Compound	System	Method	d(Si–Ga) at the TS (bond formed) [Å]	d(Si–As) at the TS (bond formed) [Å]	TS bond length of the Si–Si bond that is cleaved [Å]	Lower bound on ν‡ (imaginary mode, absolute value) [cm^-1]
bare GaAs (001) face with the α variant of the centered 4×4 reconstruction	reaction Si2H6(g) → SiH3* + SiH3* (dissociative adsorption; SiH3 goes to the Ga atom and SiH3 to the As atom) at the two atoms of one dimer (bare Ga and bare As), central member of a block of dimers, supercell area 1.28 nm²	r²SCAN+rVV10	2.46	2.72	3.19	66